Calculations on Ru at the Σ5 (310)[001] symmetric tilt grain boundary in fcc Ir (one solute atom per 0.94 nm²) with r2SCAN (remark: not checked against measurements) yield a ΔE<sub>seg</sub>,FS from substitutional bulk Ir, minimum-energy site on either fracture surface, negative if bound of -0.06 eV.